First-principles data

formula & symmetry & theory & result \\
\hline
InSe(0001) (P6$_3$/mmc) deposited on CdCl$_2$(0001) (R$\bar{3}$m) & - & r2SCAN+rVV10 & W$_{sep}$ 0.232 J/m^2; minimum distance across the interface d$_{min}$ 3.80 Å; interface dipole 0.0488 eV \\
Hf$_3$P & I$\bar{4}$ & r²SCAN & magnetic moment 0.00 μB/atom \\